Calculated properties

At the r2SCAN+rVV10 level, rhombohedral ScAs3S6 (R3) shows a magnetization M of 0.00 μ_B/atom.
According to r2SCAN+rVV10, triclinic (O2)2Al4(F2)F14 (P-1) has a magnetization M of 0.00 μ_B/atom.
According to DFT (r2SCAN), orthorhombic K2MgPb (Cmcm) has a magnetization M of 0.00 μ_B/atom.
At the DFT (r2SCAN) level, orthorhombic Mo3GaC2 (Pmm2) shows a magnetization M of 0.00 μ_B/atom.
At the DFT (r2SCAN) level, monoclinic SrAs3 (strontium triarsenide) (C2/m) shows a magnetization M of 0.00 μ_B/atom.
At the DFT (r2SCAN) level, cubic Au (gold) (Fm-3m) shows a magnetization M of 0.00 μ_B/atom.
At the r2SCAN+rVV10 level, triclinic MoAu5P4 (P-1) shows a magnetization M of 0.00 μ_B/atom.
At the DFT (r2SCAN) level, monoclinic Ca3MoO5 (P21/c) (remark: the magnetic order is undecided) shows a magnetization M of 0.22 μ_B/atom.
At the DFT (r2SCAN) level, orthorhombic W3Sn2 (Pmmn) shows a magnetization M of 0.00 μ_B/atom.
At the r2SCAN+rVV10 level, triclinic MgZrAs2Se6 (P1) shows a magnetization M of 0.00 μ_B/atom.
At the DFT (r2SCAN) level, orthorhombic Sc2MoN4 (P21212) shows a magnetization M of 0.00 μ_B/atom.
According to r2SCAN+U, rutile-type zirconium dioxide has a magnetization M of 0.00 μ_B/atom.